Computed values

BaFe2O6Sn in No. 123 / PBEsol / density of states N(E) averaged over approximately EF ± 0.2 eV: 0.405 states/eV per atom / spin polarization around the Fermi energy: 5.05 % / largest atomic spin magnetic moment: 2.709 Bohr magnetons